Computed values

ilmenite-type CuVO3 (R-3, rhombohedral)
functional: r2SCAN+U
mass per unit volume: 5.47 g cm⁻³
E_hull (compound itself excluded from the hull): 16 meV atom⁻¹